r2SCAN+U gives Ni$_{2}$MgF$_{6}$ (P4$_{2}$/mnm) a formation energy from the elements of -2.82 eV atom⁻¹.

r²SCAN predicts that anti-Ruddlesden-Popper Sr$_{4}$P$_{2}$O has a formation energy from the elements of -1.78 eV atom⁻¹.

r²SCAN gives Al$_{2}$Ca$_{5}$Si$_{3}$O$_{14}$ (C2/c) a formation energy from the elements of -3.26 eV atom⁻¹.

r²SCAN gives NiZr$_{5}$Sb$_{3}$ (P6$_{3}$/mcm) a formation energy from the elements of -0.80 eV atom⁻¹.

r²SCAN gives CaAlSi2 (P-3m1) a formation energy from the elements of -0.36 eV atom⁻¹.

r²SCAN predicts that antifluorite Mg$_{2}$C has a formation energy from the elements of 0.16 eV atom⁻¹.

r²SCAN predicts that Al$_{4}$ZnNi (I4/mcm) has a formation energy from the elements of -0.24 eV atom⁻¹.

r²SCAN predicts that CrCuGe5Ti4 (I222, orthorhombic) has a formation energy from the elements of -0.44 eV atom⁻¹.